transition-state theory on r2SCAN+rVV10 (no better than guessing on published processes) gives the initial uptake of MoCl5 with no inhibitor on bare Mo(110) versus bare amorphous Al2O3 (precursor gas at 10 Pa) (remark: this method missed its lab check on sticking probabilities; first steps on ideal surfaces, not a film's selectivity; one patch of a glass that a learned potential made; this approach missed its lab check on selectivity; uptake on Mo(110) may be too high; uptake on bare Al2O3 may be too high) a log10 of the uptake rate on Mo(110) over that on bare Al2O3 (250 °C) of 0.0, a log10 of the uptake rate on Mo(110) over that on bare Al2O3 (400 °C) of 0.0 and a log10 of the uptake rate on Mo(110) over that on bare Al2O3 (550 °C) of 0.0.